DFT results

zirconium ruthenium silicide (Zr2RuSi2) (C2/m, monoclinic) | r²SCAN | permittivity at 633 nm (ε1) 7.4 | permittivity at 633 nm (ε2) 20
SmNiSi2 (Cmcm) | r²SCAN | permittivity at 633 nm (ε1) 3.2 | permittivity at 633 nm (ε2) 18
Hf-Nb-Al compound HfNb2Al2 (P4/mbm, tetragonal) | r²SCAN | permittivity at 633 nm (ε1) 7.2 | permittivity at 633 nm (ε2) 16
Ba3Au4Si4 (C2/m) | r²SCAN | permittivity at 633 nm (ε1) -3.7 | permittivity at 633 nm (ε2) 12
actinium nickel iodide (Ac2Ni2I) (P-6m2, hexagonal) | r²SCAN+rVV10 | permittivity at 633 nm (ε1) 0.92 | permittivity at 633 nm (ε2) 10
Ag-Al compound Ag2Al5 (R-3m, rhombohedral) | r²SCAN | permittivity at 633 nm (ε1) -31 | permittivity at 633 nm (ε2) 26
barium palladium phosphide (BaPd5P2) (Immm, orthorhombic) | r²SCAN | permittivity at 633 nm (ε1) 3.8 | permittivity at 633 nm (ε2) 11
Mo2Fe (I4/mcm) | r²SCAN | permittivity at 633 nm (ε1) 3.6 | permittivity at 633 nm (ε2) 36
Co-Ni-Rh compound CoNi2Rh (I-4m2, tetragonal) | r²SCAN | permittivity at 633 nm (ε1) -13 | permittivity at 633 nm (ε2) 32
ruthenium aluminum germanide (Ru5AlGe4) (P4/mmm, tetragonal) | r²SCAN | permittivity at 633 nm (ε1) 6.1 | permittivity at 633 nm (ε2) 14
iron cobalt platinum silicide (Fe4CoPtSi2) (P-4m2, tetragonal) | r²SCAN | permittivity at 633 nm (ε1) -4.5 | permittivity at 633 nm (ε2) 22
Mn2IrSi (F-43m) | r²SCAN | permittivity at 633 nm (ε1) 8.3 | permittivity at 633 nm (ε2) 17
Ti-Re-Ga compound Ti5Re4Ga (P4/mmm, tetragonal) | r²SCAN | permittivity at 633 nm (ε1) 8.9 | permittivity at 633 nm (ε2) 23
barium rhodium bismuth antimonide (BaRh2BiSb) (P21/m, monoclinic) | r²SCAN | permittivity at 633 nm (ε1) -2.8 | permittivity at 633 nm (ε2) 12
LaTi4N6 (Cmcm) | r²SCAN | permittivity at 633 nm (ε1) 12 | permittivity at 633 nm (ε2) 2.5
yttrium nickel aluminum germanide (YNiAl4Ge2) (R-3m, rhombohedral) | r²SCAN | permittivity at 633 nm (ε1) 15 | permittivity at 633 nm (ε2) 20
Dy5Si3C (P63/mcm) | r²SCAN | permittivity at 633 nm (ε1) 7.0 | permittivity at 633 nm (ε2) 14
Dy4BIBr4 (C2/m) | r²SCAN+rVV10 | permittivity at 633 nm (ε1) 6.5 | permittivity at 633 nm (ε2) 3.7
Cu-Sn compound CuSn (Pnma, orthorhombic) | r²SCAN | permittivity at 633 nm (ε1) -17 | permittivity at 633 nm (ε2) 29
LaAu2Bi (P63/mmc) | r²SCAN+rVV10 | permittivity at 633 nm (ε1) -3.9 | permittivity at 633 nm (ε2) 18
AsGe2V5 (I4/mcm, tetragonal) | r²SCAN | permittivity at 633 nm (ε1) 1.6 | permittivity at 633 nm (ε2) 22
SmPdSi (Pnma) | r²SCAN | permittivity at 633 nm (ε1) 1.2 | permittivity at 633 nm (ε2) 13
Ba-Pd-Pt-In compound Ba2PdPt3In4 (P-4m2, tetragonal) | r²SCAN | permittivity at 633 nm (ε1) -9.2 | permittivity at 633 nm (ε2) 14
strontium titanium iridium oxide (Sr2TiIrO6) (Fm-3m, cubic) | r²SCAN | permittivity at 633 nm (ε1) 6.6 | permittivity at 633 nm (ε2) 0.09
RhPdSn2 (Pmc21) | r²SCAN | permittivity at 633 nm (ε1) -0.47 | permittivity at 633 nm (ε2) 21
Sr-Pd-Au-Al compound Sr2Pd3AuAl4 (P-4m2, tetragonal) | r²SCAN | permittivity at 633 nm (ε1) -14 | permittivity at 633 nm (ε2) 12
Sc-Ni-In compound ScNi5In7 (Imm2, orthorhombic) | r²SCAN | permittivity at 633 nm (ε1) 4.2 | permittivity at 633 nm (ε2) 20
zirconium chromium arsenide (ZrCrAs2) (P-3m1, trigonal) | r²SCAN | permittivity at 633 nm (ε1) 1.0 | permittivity at 633 nm (ε2) 12
Ca-Ag-In compound Ca2Ag4In3 (P-3m1, trigonal) | r²SCAN | permittivity at 633 nm (ε1) -19 | permittivity at 633 nm (ε2) 17
Ca2NiSn3 (Fmmm) | r²SCAN | permittivity at 633 nm (ε1) -0.03 | permittivity at 633 nm (ε2) 17
Ta-V-Cr compound Ta2V3Cr (R-3m, rhombohedral) | r²SCAN | permittivity at 633 nm (ε1) 5.3 | permittivity at 633 nm (ε2) 43
AsNi4P3Y2 (P-4m2, tetragonal) | r²SCAN | permittivity at 633 nm (ε1) 3.2 | permittivity at 633 nm (ε2) 16